Crystal & Symmetry & System & Functional & Remark & Result & experiment \\
\hline
KBiHf2S6 & P4/mmm & - & DFT-r2SCAN & - & volume 24 Å³/atom & - \\
ZnHgS$_2$ & P3m1 & - & optB88-vdW & - & electron effective mass 0.06 m_e & - \\
KYAg$_{10}$ & P6/mmm & - & DFT-PBEsol & - & density 8.266 g/cm³; mean distance to the nearest neighbour 2.844 Å; lattice constant a 5.527 Å; lattice constant c 9.163 Å; mean distance from the Ag site to its first shell of neighbours 2.782 Å & - \\
HfNi$_2$Si$_2$ & I4/mmm & -1% (001) biaxial strain & PET-OMAD-S (machine-learned potential) & - & energy relative to the unstrained cell 1.699 meV/atom; mean in-plane stress, positive in tension -1.745 GPa & - \\
tin monotelluride (SnTe) & Cmcm & -1.5% [100] uniaxial strain, lateral dimensions fixed & DFT (LDA) & - & calculated band gap 0.0 eV & unstrained SnTe (rock-salt, Fm-3m): band gap 0.3 eV (0 K, direct) \\
KSrCO$_3$F & P$\bar{6}$m2 & -1% (0001) biaxial strain & DFT-PBE & doubtful & hole mass (harmonic mean over directions) 1.883 m_e & - \\
In3GaSe3S & P3m1 & -2% biaxial strain in the (0001) plane & DFT-HSE06 & - & calculated smallest direct gap 1.594 eV & - \\
MgZnO$_2$ & P$\bar{4}$m2 & at p = 10 GPa & DFT-PBEsol & - & lattice constant a 3.202 Å; lattice constant c 4.328 Å; density 4.555 g/cm³; mean distance to the nearest neighbour 1.928 Å; shortest distance from O to its first shell of neighbours 1.923 Å; longest distance from O to its first shell of neighbours 1.941 Å & - \\